Computed values

ordered Cs₀.₅Rb₁.₅Se (space group Pmc2₁, no. 26) by r2SCAN+rVV10 shifted to the HSE06 gap => direct optical absorption onset E_onset at 1 μm⁻¹ 3.05 eV, calculated onset–gap separation (E_onset − E_gap) 0.23 eV, direct optical absorption onset E_onset at 10 μm⁻¹ 3.87 eV, α_dir(589 nm) 0.00 per μm, theoretical maximum power conversion efficiency of a 0.5 μm thick solar cell from direct absorption 4.0 %